Task: estimate the r2SCAN+rVV10 result for the reaction Hf-O + HCl → Hf-Cl + H-O of one molecule with one Hf-O bond in HfO2 glass (single typical site: bond length 2.1 Å, Hf under attack with 7 O neighbors, departing O with 3 Hf neighbors and angles to the bond of 110° and 118°) (remark: a learned potential made the glass; the molecule falls apart with no barrier; the attacked bond doesn't fully break).
Answer: calculated Γ-point band gap of the product supercell 4.15 eV